First-principles data

When the reaction Rh(CH₂CHCH₂)(CO)₂(g) + SiH₃N(CH₃)₂(g) → Rh(N(CH₃)₂)(CO)₂(g) + SiH₃CH₂CHCH₂(g) (ligand exchange) is calculated with ωB97M-V//ωB97X-D3(BJ) (remark: not checked against measurements), the ΔrH(298 K) is 152.3 kJ mol⁻¹, the Gibbs free energy change for the reaction at 100 °C and 1 bar is 145.4 kJ mol⁻¹, the Gibbs free energy change for the reaction at 200 °C and 1 bar is 144.0 kJ mol⁻¹, the Gibbs free energy change for the reaction at 300 °C and 1 bar is 142.7 kJ mol⁻¹ and the Gibbs free energy change for the reaction at 400 °C and 1 bar is 141.4 kJ mol⁻¹.

We ran rev-vdW-DF2//PBE0-D3(BJ) on the gas-phase reaction CHCCHCHCHO → CHCCHCHCO + H and found that its ΔrH(298 K) is 332.7 kJ mol⁻¹.

We ran r²SCAN-D4//PBE0-D3(BJ) on the gas-phase reaction AlCl → Al + Cl (remark: not checked against measurements) and found that its ΔrH(298 K) is 501.5 kJ mol⁻¹.

We ran PBE0-D3(BJ)//ωB97X-D3(BJ) on the gas-phase conversion of TiCl₄ to TiCl₃I via protonolysis by HI with release of HCl (remark: the same calculation in ωB97M-V missed its lab check on transition metals' reaction enthalpies) and found that its ΔrH(298 K) is 7.5 kJ mol⁻¹.